{"formula": "TiSi2-type Al2Ru", "case": "Zn-on-Al substitution, 1/16 substitution", "xc": "PET-OMat-S (machine-learned potential)", "ΔE_sub [eV]": 0.7}
{"formula": "Al2In2AsSb3", "sg": "Pm, #6", "case": "Te-on-As substitution (site 1 of 2), 1/4 substitution", "xc": "PET-OMat-S+D3(BJ) (machine-learned potential)", "ΔE_sub [eV]": 0.1}
{"formula": "GaInSe3", "sg": "R32, #155", "case": "Zn-on-Ga substitution, 1/6 substitution", "xc": "r2SCAN meta-GGA", "ΔE_sub [eV]": 0.7}
{"formula": "SnGe7", "sg": "R3m, #160", "case": "Sb-on-Ge substitution (site 6 of 7), 1/28 substitution", "xc": "DFT (PBEsol)", "ΔE_sub [eV]": 0.6}
{"formula": "Ge3C", "sg": "P3m1, #156", "case": "Si-on-Ge substitution (site 6 of 6), 1/24 substitution", "xc": "DFT-LDA", "remark": "doubtful: it includes the strain energy of another functional's geometry", "ΔE_sub [eV]": -0.1}
{"formula": "Ga3InAs4", "sg": "P-43m, #215", "case": "Sn-on-Ga substitution, 1/12 substitution", "xc": "DFT (PBEsol)", "remark": "doubtful", "ΔE_sub [eV]": 1.1}
{"formula": "NiPd2PtSi2", "sg": "P-4m2, #115", "case": "Al-on-Pt substitution, 1/4 substitution", "xc": "PET-OMat-S (machine-learned potential)", "ΔE_sub [eV]": 1.4}
{"formula": "corundum-type indium sesquioxide", "sg": "R-3c, #167", "case": "Mo-on-In substitution, 1/16 substitution", "xc": "r2SCAN+rVV10", "ΔE_sub [eV]": 0.8}